DFT results

1. vacuum-separated ZrO2 (101) slab containing 8 cation planes and constructed from the non-centrosymmetric orthorhombic structure (space group Pca2_1), P ∥ c, 1 HF(ads) per face, 37 Å² cell: r²SCAN+rVV10 (remark: not checked against measurements; it may have no barrier to the lower form; only metastable) polar displacement at the film centre normalised to bulk, projected on the bulk polarisation direction 48 %, magnitude of the in-plane relative cation–anion displacement in the middle of the slab 0.139 Å, u_cation − u_anion at the slab center, projected on the normal pointing to the positive face 0.060 Å